Calculated properties

bare Ru(0001) versus amorphous SiO2 with 4.1 OH per nm², initial uptake of (2,4-dimethylpentadienyl)(ethylcyclopentadienyl)ruthenium after the inhibitor 3-hexyne (100 Pa; a full layer wherever it stays), precursor at 10 Pa
functional: transition-state theory on r2SCAN+rVV10 (no better than guessing on published processes)
remark: this method missed its lab check on sticking probabilities; first steps on ideal surfaces, not a film's selectivity; one patch of a glass that a learned potential made; the limits are for a further step that takes 1 s or no time; the slab has a lower form; this approach missed its lab check on selectivity; uptake on Ru(0001) is rough; uptake on SiO2 is rough
lower limit of the common logarithm of the Ru(0001)-to-SiO$_{2}$ uptake-rate ratio at 150 °C: -21.3
upper bound on log10 of the uptake-rate ratio, Ru(0001) to SiO$_{2}$, at 150 °C: -13.6